According to DFT (r2SCAN), the Al_{Hf}-Y_{Zr} complex in ordered Hf0.5Zr0.5O2 (space group Pc, monoclinic) (polar orthorhombic phase, alternating Hf/Zr (001) layers, charge state -2) (remark: such values missed their lab check) has a defect-induced change in the 1s binding energy of one oxygen atom 4.1 Å from the center of the defect (initial-state model, relative to the perfect crystal) of -0.55 eV.
At the DFT (r2SCAN) level, Sn on Hf's site next to Sr on Hf's site in monoclinic HfO2 (space group P21/c) (charge -2) (remark: such values missed their lab check) shows an initial-state ΔEB(O 1s) w.r.t. perfect crystal (one atom at r = 3.2 Å from defect center, 2nd highest value of 3 site types at this r) of -0.93 eV, an oxygen 1s initial-state core-level shift (CLS) in binding energy with respect to the pristine crystal, for the one atom with the highest value among 3 inequivalent types 3.2 Å from the center of the defect of -0.21 eV, a defect-induced change in the 1s binding energy of one oxygen atom 3.3 Å from the center of the defect (initial-state model, relative to the perfect crystal) of -1.11 eV, a defect-induced change in the 1s binding energy of one oxygen atom 3.5 Å from the center of the defect (initial-state model, relative to the perfect crystal) of -0.04 eV, an O 1s binding energy shift from the defect-free crystal in the initial-state approximation, for one atom 4.0 Å from the defect centre (lower value of 2 site types at this distance) of -0.80 eV and an O 1s BE shift vs. defect-free bulk in the initial-state approximation (single atom 4.0 Å from the defect centre, higher-valued of 2 environments at this distance) of 0.03 eV.
According to DFT (r2SCAN), the Cl_{O}-Ga_{Zr} complex in monoclinic ZrO2 (charge state 0, at the O site coordinated by 3 Zr at 2.05–2.16 Å) (remark: such values missed their lab check) has a defect-induced change in the 1s binding energy of one oxygen atom 3.4 Å from the center of the defect (initial-state model, relative to the perfect crystal) of 0.09 eV, a defect-induced change in the 1s binding energy of one oxygen atom 3.5 Å from the center of the defect (initial-state model, relative to the perfect crystal) of 0.02 eV, a defect-induced change in the 1s binding energy of one oxygen atom 3.7 Å from the center of the defect (initial-state model, relative to the perfect crystal) of -0.04 eV, a defect-induced change in the 1s binding energy of one oxygen atom 3.9 Å from the center of the defect (initial-state model, relative to the perfect crystal) of 0.08 eV, a defect-induced change in the 1s binding energy of one oxygen atom 4.0 Å from the center of the defect (initial-state model, relative to the perfect crystal) of 0.02 eV and a defect-induced change in the 1s binding energy of one oxygen atom 5.0 Å from the center of the defect (initial-state model, relative to the perfect crystal) of 0.20 eV.